{"formula": "the reaction SiFI2* → SiI2* + F* on Si-terminated HfSi(210) (axes b < c < a)", "xc": "optB88-vdW//rev-vdW-DF2", "remark": "the same calculation in rev-vdW-DF2 missed its lab check", "intrinsic activation energy of the surface step, from the adsorbed reactant [eV]": 0.66}
{"formula": "Al(C₂H₅)₂(acac)* → Al(C₂H₅)₂* + acac* on the Al-terminated NiAl(100) surface", "case": "acac: acetylacetonate", "xc": "RPBE//rev-vdW-DF2", "remark": "only an estimate, as no saddle converged", "intrinsic activation energy of the surface step, from the adsorbed reactant [eV]": 0.70, "apparent activation energy relative to the gas-phase reactant [eV]": -0.42}